Calculated properties

Task: estimate the r2SCAN result for La3Ag4P4O2 (space group I4/mmm).
Answer: elastic constant C11 155 GPa, elastic constant C12 54.2 GPa, elastic constant C13 57.9 GPa, elastic constant C33 104 GPa, elastic constant C44 33.7 GPa and elastic constant C66 47.6 GPa

Q: What does r2SCAN give for BaMg5Pt2 (space group #71)?
A: The elastic constant C44 is 17.9 GPa, the elastic constant C55 is 20.7 GPa and the elastic constant C66 is 33.8 GPa.

Task: estimate the r2SCAN result for Cs4Mg3F10 (space group #64).
Answer: elastic constant C11 69.8 GPa, elastic constant C12 26.2 GPa, elastic constant C13 25.0 GPa, elastic constant C22 63.4 GPa, elastic constant C23 27.0 GPa and elastic constant C33 66.4 GPa

Q: What does r2SCAN+rVV10 give for β-TeI (space group C2/m)?
A: The elastic constant C11 is 22.8 GPa, the elastic constant C12 is 12.7 GPa, the elastic constant C13 is 5.8 GPa, the elastic constant C22 is 44.9 GPa, the elastic constant C23 is 2.6 GPa and the elastic constant C33 is 34.7 GPa.

Task: estimate the r2SCAN+U result for Co2(TeO3)F2 (space group #62).
Answer: elastic constant C11 137 GPa, elastic constant C12 52.5 GPa, elastic constant C13 53.6 GPa, elastic constant C22 178 GPa, elastic constant C23 52.9 GPa and elastic constant C33 112 GPa

Q: What does r2SCAN+rVV10 give for C10H10Cl2 (space group P21)?
A: The elastic constant C11 is 18.1 GPa, the elastic constant C12 is 9.8 GPa, the elastic constant C13 is 7.4 GPa, the elastic constant C22 is 26.2 GPa, the elastic constant C23 is 2.3 GPa and the elastic constant C33 is 28.7 GPa.

Task: estimate the r2SCAN result for La7Fe4C9 (space group #12).
Answer: elastic constant C44 29.1 GPa, elastic constant C55 54.9 GPa, elastic constant C66 26.0 GPa, elastic constant C15 10.4 GPa, elastic constant C25 3.9 GPa and elastic constant C35 -28.4 GPa

Task: estimate the r2SCAN result for LaIrPdGa2 (space group #129) (remark: elastically unstable).
Answer: elastic constant C11 141 GPa, elastic constant C12 112 GPa, elastic constant C13 120 GPa, elastic constant C33 151 GPa, elastic constant C44 26.7 GPa and elastic constant C66 -3.4 GPa

Q: What does r2SCAN give for iodic anhydride (space group #14)?
A: The elastic constant C46 is 5.6 GPa.

Q: What does r2SCAN+U give for SrFe(CO3)2 (space group #2)?
A: The elastic constant C24 is 17.7 GPa, the elastic constant C25 is -9.7 GPa, the elastic constant C26 is 3.8 GPa, the elastic constant C34 is -1.9 GPa, the elastic constant C35 is 0.7 GPa and the elastic constant C36 is 2.4 GPa.

Task: estimate the r2SCAN result for iridium monoboride (space group #129).
Answer: elastic constant C11 511 GPa, elastic constant C12 115 GPa, elastic constant C13 183 GPa, elastic constant C33 608 GPa, elastic constant C44 151 GPa and elastic constant C66 111 GPa

Q: What does r2SCAN give for thortveitite-type ytterbium pyrosilicate?
A: The elastic constant C11 is 314 GPa, the elastic constant C12 is 94.8 GPa, the elastic constant C13 is 115 GPa, the elastic constant C22 is 220 GPa, the elastic constant C23 is 130 GPa and the elastic constant C33 is 214 GPa.

Q: What does r2SCAN give for δ-tripotassium hexafluoroaluminate?
A: The elastic constant C11 is 106 GPa, the elastic constant C12 is 16.5 GPa and the elastic constant C44 is 4.5 GPa.

Q: What does r2SCAN give for Zr4IrPd (space group #65)?
A: The elastic constant C44 is 67.8 GPa, the elastic constant C55 is 54.3 GPa and the elastic constant C66 is 69.6 GPa.

Task: estimate the r2SCAN result for BaRh6Ga12 (space group #166).
Answer: elastic constant C11 167 GPa, elastic constant C12 73.6 GPa, elastic constant C13 81.8 GPa, elastic constant C33 196 GPa, elastic constant C44 49.4 GPa and elastic constant C14 -12.8 GPa

Task: estimate the r2SCAN+rVV10 result for C4H3CuI2N2 (space group #14).
Answer: elastic constant C44 5.0 GPa, elastic constant C55 3.1 GPa, elastic constant C66 5.0 GPa, elastic constant C15 0.7 GPa, elastic constant C25 0.0 GPa and elastic constant C35 1.7 GPa

Q: What does r2SCAN give for SrTe2O5 (space group P21/c)?
A: The elastic constant C46 is -1.6 GPa.

Q: What does r2SCAN give for SrHf2N3 (space group #71)?
A: The elastic constant C44 is 117 GPa, the elastic constant C55 is 39.6 GPa and the elastic constant C66 is 125 GPa.

Task: estimate the r2SCAN result for Cd5(BO3)3F (space group #8).
Answer: elastic constant C46 4.5 GPa

Task: estimate the r2SCAN result for Zr2CoGe2 (space group #12).
Answer: elastic constant C46 -1.1 GPa

Task: estimate the r2SCAN result for La2YMg3Ir2Pt (space group #38).
Answer: elastic constant C44 28.8 GPa, elastic constant C55 41.1 GPa and elastic constant C66 45.2 GPa

Task: estimate the r2SCAN result for VCr2 (space group #63).
Answer: elastic constant C44 119 GPa, elastic constant C55 59.6 GPa and elastic constant C66 74.0 GPa

Task: estimate the r2SCAN result for monoclinic vaterite (calcium carbonate) (space group #15).
Answer: elastic constant C46 1.3 GPa

Task: estimate the r2SCAN+rVV10 result for CaLa3Y2Se6 (space group #12).
Answer: elastic constant C46 28.6 GPa

Task: estimate the r2SCAN result for Sr2Cu(BO3)2 (space group C2/m).
Answer: elastic constant C11 64.5 GPa, elastic constant C12 57.3 GPa, elastic constant C13 41.7 GPa, elastic constant C22 318 GPa, elastic constant C23 69.8 GPa and elastic constant C33 172 GPa

Q: What does r2SCAN give for Ba7Pt5 (space group #12)?
A: The elastic constant C44 is 6.4 GPa, the elastic constant C55 is 12.8 GPa, the elastic constant C66 is 19.3 GPa, the elastic constant C15 is -1.8 GPa, the elastic constant C25 is 0.2 GPa and the elastic constant C35 is 0.1 GPa.

Q: What does r2SCAN give for AgBi6O4(AsO4)4 (space group #2)?
A: The elastic constant C24 is 1.5 GPa, the elastic constant C25 is 1.3 GPa, the elastic constant C26 is 0.6 GPa, the elastic constant C34 is 5.5 GPa, the elastic constant C35 is -0.6 GPa and the elastic constant C36 is 5.9 GPa.

Q: What does r2SCAN give for LaRuRhB2 (space group #22)?
A: The elastic constant C11 is 221 GPa, the elastic constant C12 is 143 GPa, the elastic constant C13 is 156 GPa, the elastic constant C22 is 297 GPa, the elastic constant C23 is 100 GPa and the elastic constant C33 is 253 GPa.

Q: What does r2SCAN give for La5InAl5 (space group P-6m2)?
A: The elastic constant C11 is 102 GPa, the elastic constant C12 is 34.2 GPa, the elastic constant C13 is 26.5 GPa, the elastic constant C33 is 125 GPa and the elastic constant C44 is 23.9 GPa.

Q: What does r2SCAN+U give for CaTi4O8 (space group #12)?
A: The elastic constant C44 is 32.1 GPa, the elastic constant C55 is 27.7 GPa, the elastic constant C66 is 109 GPa, the elastic constant C15 is 0.9 GPa, the elastic constant C25 is -4.9 GPa and the elastic constant C35 is 1.8 GPa.

Q: What does r2SCAN+U give for BiCr2WO8 (space group #65)?
A: The elastic constant C44 is 106 GPa, the elastic constant C55 is 88.6 GPa and the elastic constant C66 is 40.5 GPa.

Q: What does r2SCAN give for Mn3Co (space group #123)?
A: The elastic constant C11 is 180 GPa, the elastic constant C12 is 91.8 GPa, the elastic constant C13 is 71.1 GPa, the elastic constant C33 is 164 GPa, the elastic constant C44 is 103 GPa and the elastic constant C66 is 119 GPa.